DFT results

The reaction Ta-O + NH3 → Ta-NH2 + H-O of one molecule with one Ta-O bond in non-crystalline Ta2O5 (one site picked for a low TS, d(Ta–O) = 2.04 Å, CN(attacked Ta) = 6 O, CN(leaving O) = 2 Ta, θ(Ta–O–Ta) = 159°, pre-reactive complex) was studied in r2SCAN+rVV10 (remark: a learned potential made the glass; other bonds change too), where its Ta···O separation of the attacked centre and the leaving atom equals 2.13 angstrom, its distance from the molecule-derived N to the attacked Ta site equals 2.22 angstrom, its interatomic distance between the reacting molecule's N and the migrating H equals 1.02 angstrom and its distance between the leaving O and the transferred H equals 2.25 angstrom.